First-principles data

H-terminated Si0.5Ge0.5(100)-(2×1) (one H per dimer atom), band of the antisymmetric C-H stretch of CH3 bonded to N (the lower in wavenumber of 2 such; 5 modes per cell) at the reacting site after the step Si-H* + Hf(NEtMe)4 → Si-Hf(NEtMe)3* + HNEtMe, 1.2 nm² cell by PBEsol (remark: one random arrangement of the alloy; the product may have lower forms) → mean length of the stretching bonds 1.111 Å